Computed values

monoclinic ZrO2, Ta-on-Zr substitution complexed with a vacancy on the Zr sublattice (Ta_Zr–V_Zr), charge -3, atom: O with 1 Ta at 1.89 Å and 1 Zr at 2.00 Å, 1.9 Å from the defect | r2SCAN ΔSCF (remark: such values missed their lab check) | O 1s BE shift referenced to the same crystallographic site in the pristine host -0.72 eV | O 1s XPS chemical shift vs. the mean of all oxygen sites in the defect-free crystal -0.94 eV | initial-state contribution to the O 1s core-level shift relative to the same site in the perfect crystal -0.58 eV | final-state relaxation contribution to the O 1s BE shift from the perfect-lattice value at the same site -0.14 eV